thermal atomic layer deposition of Mo3Si from Mo(C6H6)2, followed by SiHCl3 and then H2, on the Si-terminated Mo3Si(110) surface, doses: 10 Pa for 2 s then 100 Pa for 10 s then 100 Pa for 10 s, with 5 s purges; a mean-field microkinetic model on rev-vdW-DF2 (worse than guessing on published processes) (remark: this model missed its lab check; the model has no sink for the precursor's carbon, so any that stays limits growth; some by-products' volatility is assumed; no growth of Mo3Si, with solid C favoured; that may be false, as this functional puts deposition too far uphill; the lack of growth may be false, as a ligand can't leave in the model); net areal density of Mo atoms added per cycle at 200 °C 0.017 atoms/nm²; net areal density of Si atoms added per cycle at 200 °C 0.035 atoms/nm²
thermal Mo ALD recipe on Mo(110) with the acetylacetonate MoO2(C5H7O2)2 dosed first and N2H4 second, doses: 10 Pa for 2 s then 100 Pa for 10 s, with 5 s purges, acac: acetylacetonate; a mean-field microkinetic model on rev-vdW-DF2 (worse than guessing on published processes) (remark: this model missed its lab check; the model has no sink for the precursor's carbon, so any that stays limits growth; saturation is unsure, as dense layers rebuild the surface; no growth of Mo, with solid C favoured; that may be false, as this functional puts deposition too far uphill; not yet steady); net areal density of Mo atoms added per cycle at 100 °C 0.00 atoms/nm²; net areal density of Mo atoms added per cycle at 300 °C 0.00 atoms/nm²
thermal atomic layer deposition of MoSi2 from MoF6 followed by Si3H8 on the Si-terminated (112) surface of tetragonal MoSi2, doses: 10 Pa for 2 s then 100 Pa for 10 s, with 5 s purges; a mean-field microkinetic model on r²SCAN+rVV10//rev-vdW-DF2 (worse than guessing on published processes) (remark: this model missed its lab check; some by-products' volatility is assumed; saturation is unsure, as dense layers rebuild the surface; self-limited growth; the amount may depend on the film's assumed reach); net areal density of Mo atoms added per cycle at 300 °C 2.1 atoms/nm²; net areal density of Si atoms added per cycle at 300 °C 4.2 atoms/nm²; net areal density of Mo atoms added per cycle at 400 °C 3.5 atoms/nm²; net areal density of Si atoms added per cycle at 400 °C 7.1 atoms/nm²